According to r2SCAN + SOC, tetragonal Cs3CdH5 (cesium cadmium hydride) (I4/mcm, No. 140) has a magnitude of the valence-band spin splitting of 0.00 meV, a VB spin-splitting coefficient α of 0.00 eV Å, a SOC-induced conduction-band spin splitting of 0.00 meV and a spin-splitting coefficient α for conduction electrons of 0.00 eV Å.

At the r2SCAN + SOC level, trigonal zinc sulfide (P3m1, No. 156) shows a magnitude of the valence-band spin splitting of 0.00 meV and a SOC-induced conduction-band spin splitting of 0.00 meV.